Computed values

Crystal  Case  Method  Remark  ²H quadrupole coupling C_Q (eQV_zz/h) [MHz]  Asymmetry parameter η of the electric field gradient tensor
a-In–Ga–Zn–O with cation ratio In:Ga:Zn = 3:1:1  H atom (neighbours Zn at 1.70 Å (which has 3 O), Zn at 1.87 Å (4 O); nearest O at 2.67 and 2.73 Å) at an O vacancy holding two H (charge 0; as two H on metals; the missing O was bonded to 1 In and 3 Zn; nearest metals Zn at 1.9 Å, Zn at 2.1 Å, In at 2.1 Å, Zn at 2.8 Å and Zn at 3.3 Å)  DFT-r2SCAN  such values missed their lab check, which had only other elements; a learned potential made the glass  0.059  0.16
a-InGaZnO4 at a low density of 4.75 g/cm³  H atom (of a hydroxyl; nearest O at 0.968 and 2.80 Å; its O has Zn at 2.00 Å (which has 3 O), Zn at 2.04 Å (5 O)) at interstitial H (charge -1; as a hydroxyl; nearest metals Zn at 2.5 Å, Zn at 2.5 Å, Zn at 3.2 Å, Ga at 3.6 Å and In at 3.6 Å)  DFT-r2SCAN  such values missed their lab check, which had only other elements; a learned potential made the glass; metals trap two of the electrons, and in HSE06 such forms are almost never as stable as charge +1  0.302  0.03
a-In–Ga–Zn–O with cation ratio In:Ga:Zn = 3:1:2  H atom (neighbours In at 1.77 Å (which has 4 O), In at 2.34 Å (5 O), In at 2.35 Å (5 O); nearest O at 2.43 and 2.68 Å) at an O vacancy holding one H (charge +1; as H on metal; the missing O was bonded to 4 In; nearest metals In at 2.0 Å, In at 2.3 Å, In at 2.4 Å, In at 2.4 Å and In at 3.4 Å)  DFT-r2SCAN  such values missed their lab check, which had only other elements; a learned potential made the glass; the structure isn't a minimum in HSE06; includes a lasting rearrangement of the glass  0.050  0.12
a-In–Ga–Zn–O with cation ratio In:Ga:Zn = 1:3:2  H atom (neighbours Zn at 1.57 Å (which has 3 O), Ga at 1.82 Å (4 O); nearest O at 2.39 and 2.48 Å; H at 2.25 Å) at an O vacancy holding two H (charge 0; as two H on metals; the missing O was bonded to 1 Ga and 3 Zn; nearest metals Ga at 1.8 Å, Zn at 2.0 Å, Zn at 2.2 Å, Zn at 2.2 Å and Ga at 3.0 Å)  DFT-r2SCAN  such values missed their lab check, which had only other elements; a learned potential made the glass  0.092  0.11
amorphous In-Ga oxide (In:Ga = 1:1)  H atom (neighbours Ga at 1.59 Å (which has 4 O), In at 2.01 Å (5 O); nearest O at 2.37 and 2.54 Å) at an O vacancy holding one H (charge -1; as H on metal; the missing O was bonded to 3 In and 1 Ga; nearest metals Ga at 1.7 Å, In at 1.8 Å, In at 2.5 Å, Ga at 3.6 Å and Ga at 3.7 Å)  LAK on r²SCAN geometries  such values missed their lab check, which had only other elements; a learned potential made the glass; metals trap two of the electrons, and in HSE06 such forms are almost never as stable as charge +1  0.078  0.14
amorphous indium zinc oxide with an atomic In:Zn ratio of 5:1  H atom (neighbours In at 1.93 Å (which has 4 O), In at 2.33 Å (5 O); nearest O at 2.63 and 2.73 Å) at interstitial H (charge -1; as H on metal; nearest metals In at 1.9 Å, In at 2.3 Å, Zn at 2.6 Å, Zn at 2.9 Å and In at 3.2 Å)  LAK on r²SCAN geometries  such values missed their lab check, which had only other elements; a learned potential made the glass; usually not the lowest form at this charge  0.028  0.49
a-In–Ga–Zn–O with cation ratio In:Ga:Zn = 1:1:2  H atom (neighbours Zn at 1.65 Å (which has 3 O), Zn at 1.69 Å (3 O); nearest O at 2.69 and 2.83 Å) at an O vacancy holding one H (charge -1; as H on metal; the missing O was bonded to 1 In, 1 Ga and 2 Zn; nearest metals Zn at 1.9 Å, Zn at 1.9 Å, In at 2.5 Å, Ga at 2.9 Å and In at 3.4 Å)  HSE06 on r²SCAN geometries  such values missed their lab check, which had only other elements; a learned potential made the glass; it may ionize in a larger cell; metals trap two of the electrons, and in HSE06 such forms are almost never as stable as charge +1; includes a lasting rearrangement of the glass  0.062  0.56
amorphous gallium zinc oxide with an atomic Ga:Zn ratio of 1:5  H atom (of a hydroxyl; nearest O at 0.968 and 2.34 Å; its O has Zn at 1.98 Å (which has 4 O), Zn at 2.04 Å (4 O); H at 1.86 Å) at an O vacancy holding two H (charge +2; as one H on metal and a hydroxyl; the missing O was bonded to 2 Ga and 1 Zn; nearest metals Ga at 1.4 Å, Zn at 1.9 Å, Ga at 2.3 Å, Zn at 3.6 Å and Zn at 3.6 Å)  DFT-r2SCAN  such values missed their lab check, which had only other elements; a learned potential made the glass; includes a lasting rearrangement of the glass  0.292  0.03
a-In–Ga–Zn–O with cation ratio In:Ga:Zn = 1:2:1  H atom (neighbours Ga at 1.61 Å (which has 3 O), In at 2.02 Å (5 O); nearest O at 2.67 and 2.73 Å) at an O vacancy holding one H (charge +1; as H on metal; the missing O was bonded to 1 In, 2 Ga and 1 Zn; nearest metals Ga at 1.8 Å, In at 2.0 Å, Ga at 2.5 Å, Zn at 2.6 Å and Ga at 3.7 Å)  HSE06 on r²SCAN geometries  such values missed their lab check, which had only other elements; a learned potential made the glass  0.079  0.12
a-In–Ga–Zn–O with cation ratio In:Ga:Zn = 4:2:3  H atom (neighbours In at 1.88 Å (which has 5 O), Ga at 1.97 Å (4 O), Ga at 2.06 Å (4 O); nearest O at 2.43 and 2.44 Å) at interstitial H (charge -1; as H on metal; nearest metals In at 1.9 Å, Ga at 2.0 Å, Ga at 2.1 Å, Ga at 2.8 Å and Zn at 3.4 Å)  DFT-r2SCAN  such values missed their lab check, which had only other elements; a learned potential made the glass; usually not the lowest form at this charge  -0.037  0.47
a-In–Ga–Zn–O with cation ratio In:Ga:Zn = 5:1:3  H atom (of a hydroxyl; nearest O at 0.973 and 2.54 Å; its O has In at 2.17 Å (which has 6 O), In at 2.24 Å (6 O), In at 2.34 Å (6 O); H at 1.79 Å) at an O vacancy holding two H (charge +2; as one H on metal and a hydroxyl; the missing O was bonded to 3 In and 1 Zn; nearest metals In at 2.0 Å, In at 2.5 Å, In at 2.6 Å, Zn at 2.6 Å and In at 3.6 Å)  LAK on r²SCAN geometries  such values missed their lab check, which had only other elements; a learned potential made the glass  0.275  0.04
amorphous In-Ga-Zn oxide (In:Ga:Zn = 2:1:1)  H atom (neighbours In at 1.78 Å (which has 4 O), Zn at 1.88 Å (4 O); nearest O at 2.52 and 2.63 Å) at an O vacancy holding one H (charge -1; as H on metal; the missing O was bonded to 3 In and 1 Zn; nearest metals In at 2.0 Å, In at 2.1 Å, Zn at 2.3 Å, In at 2.5 Å and Zn at 3.3 Å)  HSE06 on r²SCAN geometries  such values missed their lab check, which had only other elements; a learned potential made the glass; it may ionize in a larger cell; metals trap two of the electrons, and in HSE06 such forms are almost never as stable as charge +1; includes a lasting rearrangement of the glass  0.055  0.29
amorphous indium zinc oxide with an atomic In:Zn ratio of 1:1  H atom (neighbours In at 1.80 Å (which has 4 O), In at 1.82 Å (5 O); nearest O at 2.53 and 2.58 Å; H at 2.25 Å) at an O vacancy holding two H (charge 0; as two H on metals; the missing O was bonded to 4 In; nearest metals In at 2.1 Å, In at 2.2 Å, In at 2.2 Å, In at 2.3 Å and Zn at 3.5 Å)  HSE06 on r²SCAN geometries  such values missed their lab check, which had only other elements; a learned potential made the glass  0.094  0.01
amorphous indium gallium oxide with an atomic In:Ga ratio of 3:1  H atom (neighbours In at 1.96 Å (which has 5 O), In at 2.05 Å (5 O), In at 2.25 Å (5 O); nearest O at 2.69 and 2.73 Å) at an O vacancy holding one H (charge +1; as H on metal; the missing O was bonded to 3 In and 1 Ga; nearest metals In at 2.0 Å, In at 2.2 Å, In at 2.3 Å, Ga at 2.9 Å and In at 3.7 Å)  LAK on r²SCAN geometries  such values missed their lab check, which had only other elements; a learned potential made the glass  -0.032  0.79
a-In–Ga–Zn–O with cation ratio In:Ga:Zn = 1:1:4  H atom (neighbours Zn at 1.67 Å (which has 3 O), Zn at 1.71 Å (3 O); nearest O at 2.94 and 2.95 Å) at an O vacancy holding two H (charge 0; as two H on metals; the missing O was bonded to 1 Ga and 2 Zn; nearest metals Zn at 1.8 Å, Zn at 1.9 Å, Ga at 2.4 Å, Zn at 3.3 Å and Ga at 3.3 Å)  LAK on r²SCAN geometries  such values missed their lab check, which had only other elements; a learned potential made the glass  0.060  0.43
a-In–Ga–Zn–O with cation ratio In:Ga:Zn = 10:1:1  H atom (of a hydroxyl; nearest O at 1.008 and 1.60 Å; its O has In at 2.13 Å (which has 6 O), In at 2.25 Å (6 O), In at 2.34 Å (6 O)) at interstitial H (charge +1; as a hydroxyl; nearest metals Zn at 2.2 Å, In at 2.6 Å, In at 2.7 Å, In at 2.8 Å and In at 2.9 Å)  DFT-r2SCAN  such values missed their lab check, which had only other elements; a learned potential made the glass  0.172  0.08